Computed values

crystal  space group  system  functional  result
trigonal Nb2Ba3RaO9  P321, trigonal  -  PBEsol  magnetic moment 0.00 μ_B/atom
hexagonal SnAgLa3S7  P6_3, hexagonal  -  r2SCANh  atomic volume 23.9 Å³ per atom
orthorhombic AlMgTlF6  Imma, orthorhombic  -  PBE  magnetic moment 0.00 μ_B/atom
monoclinic CuF2  -  -  r2SCAN+rVV10  magnetic moment 0.00 μ_B/atom
monoclinic WLiF4  P2/c, monoclinic  -  r2SCAN+U  formation energy -2.70 eV atom⁻¹
monoclinic NbHfLuO6  C2/c, monoclinic  -  r2SCANh  atomic volume 11.5 Å³ per atom
CrFeNi2  P4/mmm  -  r²SCAN  ρ 8.19 g/cm³; energy relative to the most stable decomposition products 83 meV atom⁻¹; cohesive energy 4.37 eV atom⁻¹; density of states at the Fermi level 0.48 per eV per atom
monoclinic RuNaO2  C2/m, monoclinic  bands: r2scan, kelvin: 600  r2SCAN+DMFT on the frontier bands at 600 K, paramagnetic  paramagnetic-state persistent on-site moment (one Cartesian component) from dynamical mean-field theory on the frontier bands 1 Bohr magnetons
NaFe2O3  P-3m1  -  r2SCAN+rVV10  formation energy -1.64 eV atom⁻¹
trigonal Tl2SeO3  P-3m1, trigonal  -  r2SCAN+rVV10  atomic volume 20.3 Å³ per atom
monoclinic SrCl2·2H2O  C2/c, monoclinic  -  r2SCAN+D3  magnetic moment 0.00 μ_B/atom
cubic FeLiRb2F6  Fm-3m, cubic  element: Fe  PBEsol+U+V  average linear-response Hubbard U 4.63 eV; metal–ligand Hubbard ⟨V⟩ (LR) 1.56 eV; d-orbital contribution to the valence band maximum from PBEsol+U+V 25 %